Computed values

formula & space group & theory & net spin moment [μ_B/atom] \\
\hline
SrSn2Se5 & P21/m & r²SCAN & 0.0 \\